Calculations on kesterite-type Cu₂ZnGeSe₄ with DFT-r2SCAN yield a net magnetization of 0.00 μB/atom.

With r2SCAN+rVV10, we obtain for Pb2(CO3)I2 [P21/c] a net magnetization of 0.00 μB/atom.

With r2SCAN+rVV10, we obtain for cubic silver cadmium antimonide AgCdSb [F4̄3m, no. 216] a net magnetization of 0.00 μB/atom.

With DFT-r2SCAN, we obtain for tetragonal CrB (remark: the magnetic order is undecided) a net magnetization of 0.00 μB/atom.

Calculations on hexagonal BaBr₂ [P6̄2m, no. 189] with r2SCAN+rVV10 yield a net magnetization of 0.00 μB/atom.

With DFT-r2SCAN, we obtain for cubic Zr-Co-Cu compound Zr₂CoCu [Fm3̄m, no. 225] a net magnetization of 0.09 μB/atom.

Calculations on trigonal Lu₂CI₂ [P3̄m1, no. 164] with r2SCAN+rVV10 yield a net magnetization of 0.00 μB/atom.

With r2SCAN+rVV10, we obtain for tetragonal PbICl [P4/nmm, no. 129] a net magnetization of 0.00 μB/atom.

With DFT-r2SCAN, we obtain for orthorhombic AlHS₂ [Pna2₁, no. 33] a net magnetization of 0.00 μB/atom.

With DFT-r2SCAN, we obtain for alpha-ZnCl₂ a net magnetization of 0.00 μB/atom.

Calculations on CsNaLi3Cl5 [Amm2] with DFT-r2SCAN yield a net magnetization of 0.00 μB/atom.

With DFT-r2SCAN, we obtain for BaGe2 [Fd-3m] a net magnetization of 0.00 μB/atom.

With DFT-r2SCAN, we obtain for Hf2AlN MAX phase [P63/mmc] a net magnetization of 0.00 μB/atom.

Calculations on tetragonal sodium cadmium phosphide NaCdP [P4/nmm, no. 129] with r2SCAN+rVV10 yield a net magnetization of 0.00 μB/atom.

With DFT-PBEsol, we obtain for tetragonal CaB₅C [P4mm, no. 99] a net magnetization of 0.00 μB/atom.

With r2SCAN+rVV10, we obtain for monoclinic TlGeI₂Br [Cm, no. 8] a net magnetization of 0.00 μB/atom.